Computed values

| Compound | Space group | Case | Method | Surface energy σ [J m-2] |
|---|---|---|---|---|
| ZrTiO4 (zirconium titanium oxide) | P2_1/m, no. 11 | (010) face, 3.6 Å thick | PBEsol | 0.6 |